DFT-PBEsol run on NaMo3N4 (space group R3m) finished: calculated density = 7.40 g/cm^3, decomposition energy (negative if stable) = -30 meV per atom, N(EF) = 0.36 per eV per atom
DFT (r2SCAN) run on Re3N (space group P-6m2, #187) finished: calculated density = 19.46 g/cm^3, cohesive energy (E_coh) = 6.96 eV/atom, N(EF) = 0.418 per eV per atom
DFT (r2SCAN) run on TaV2C3 (space group P-3m1, #164) finished: calculated density = 9.07 g/cm^3, decomposition energy (negative if stable) = 85 meV per atom, cohesive energy (E_coh) = 7.24 eV/atom, N(EF) = 0.35 per eV per atom
r²SCAN+rVV10 run on MgZrTe2IBr (space group P3m1) finished: calculated density = 5.14 g/cm^3, decomposition energy (negative if stable) = 20 meV per atom, cohesive energy (E_coh) = 3.86 eV/atom, N(EF) = 0.10 per eV per atom
DFT (r2SCAN) run on CaPtSn2O6 (space group Cmmm, #65) finished: calculated density = 7.44 g/cm^3, decomposition energy (negative if stable) = 23 meV per atom, cohesive energy (E_coh) = 5.03 eV/atom
r²SCAN+U run on ZnNi3O4 (space group Pm-3m, #221) finished: calculated density = 6.83 g/cm^3, decomposition energy (negative if stable) = 28 meV per atom
DFT (r2SCAN) run on Ti6SiC4 (space group Cmcm, #63) finished: calculated density = 4.65 g/cm^3, decomposition energy (negative if stable) = 3 meV per atom, cohesive energy (E_coh) = 6.69 eV/atom, N(EF) = 0.30 per eV per atom
r²SCAN+U run on TlCu3O2 (space group P-3m1, #164) finished: calculated density = 7.23 g/cm^3, decomposition energy (negative if stable) = 57 meV per atom